Simulation summary

antipolar Pbca ZrO₂ (001) slab in vacuum (6 cation layers), indexing cell 10.1 Å × 5.3 Å × 5.1 Å, H₂O uptake of 2 per 53 Å² per side / r2SCAN on r2SCAN+rVV10 geometries (remark: not checked against measurements) / energy with respect to the bulk monoclinic (P21/c) phase and isolated H₂O at 0 K 166.1 meV per cation / total energy of the corresponding bulk phase relative to the bulk m-phase (P21/c) 39.8 meV per cation